Computed values

Calculations on the (11$\bar{2}$0) surface plane of SrCrF$_{6}$ [No. 166] (3.6 Å thick film) with MS0 yield a calculated bandgap energy of 1.5 eV.

With r2SCAN meta-GGA, we obtain for P substituting for N (4-fold site) in Ba5NbN4F2 [Amm2] (1 in 16) (remark: doubtful: the average over energy may be far from the value at the Fermi level itself, and can even change the other way) a density of states within about 0.4 eV of the Fermi energy of 0.173 states/eV per atom.

Calculations on the (001) surface plane of CaCu$_{4}$P$_{2}$ [No. 136] (9.4 Å thick film) with r2SCAN meta-GGA yield a WF of 4.1 eV.

With HSE06 hybrid DFT, we obtain for the O$_\text{i}$ (q = 0) defect in Cd$_{5}$ZnS$_{2}$Te$_{4}$ [No. 1] (24-atom cell, μ$_{i}$ = μ$_{i}$(pure element)) an E$_{form}$ of -0.2 eV.

With DFT (PBEsol), we obtain for the Bi$_\text{Ge}$ defect in ordered Mg$_{2}$IrGe$_{0.5}$Si$_{0.5}$ [No. 187] (substituted fraction x = 1/4) a density of states within about 0.4 eV of the Fermi energy of 0.249 states/eV per atom.

Calculations on the (110) surface plane of CoPt$_{8}$ [No. 139] (11.7 Å thick film) with PBEsol+DMFT yield a long-time d-shell moment in the paramagnet (maximum over sites) of 1.828 μ_B and a highest instantaneous on-site magnetic moment of the d electrons of 2.022 μ_B.

Calculations on a vanadium atom occupying a S lattice site in tavorite-type LiFeSO$_{4}$F (substituted fraction x = 1/4) with HSE06 hybrid DFT (remark: doubtful) yield a calculated maximum bandgap in the neighbourhood of the Fermi energy of 1.838 eV.

Calculations on the (11-20) surface of SrIrZnSn [R3m] (6.6 Å film) with r2SCAN meta-GGA yield a WF of 3.4 eV.

With r2SCAN+rVV10, we obtain for the Pb$_\text{Au}$ defect in ScAuSnS$_{2}$Se [No. 63] (substituted fraction x = 1/6) (remark: doubtful) a substitutional energy of 0.4 eV.

With HSE06 hybrid DFT, we obtain for the (11$\bar{2}$0) surface plane of Mg$_{2}$Pd$_{4}$In$_{3}$ [No. 164] (9.1 Å thick film) a calculated bandgap energy of 0.0 eV.

Calculations on Ni2H [P-3m1] with HSE06 hybrid DFT yield a density of states within about 0.2 eV of the Fermi energy of 0.356 states/eV per atom, a DOS spin polarization near E$_{F}$ of -57.02 % and a maximum site-projected spin moment of 0.804 μ_B.

With PBEsol+DMFT, we obtain for Ca4Cd3CuO8 [I4/mmm] a calculated bandgap energy of 0.6 eV.